r²SCAN+rVV10 predicts that NaThIr [Cmcm] has a ρ of 8.89 g/cm^3, an E$_{coh}$ of 5.50 eV per atom and a total density of states (TDOS) at E$_{F}$ of 0.692 per eV per atom.
DFT (PBEsol) predicts that PrPt [Cmcm] has a ΔH$_{f}$ of -1.03 eV per atom. When it is measured, the formation enthalpy is -206.9 kJ/mol (298 K, high temperature calorimetry).
DFT (r2SCAN) predicts that Y$_{2}$Rh$_{2}$Al [C2/c] has a ρ of 6.76 g/cm^3, an E$_{hull}$ (compound itself excluded from the hull) of 11 meV/atom, an E$_{coh}$ of 5.47 eV per atom and a total density of states (TDOS) at E$_{F}$ of 0.50 per eV per atom.
r²SCAN hyperfine tensors in a cluster-correlation expansion predicts that the NV⁻ center with one Ge atom at the cap site in diamond containing 3.55% ¹³C has a T$_{2}$,Ramsey of 0.326 µs and a T$_{2}$ of 0.286 ms.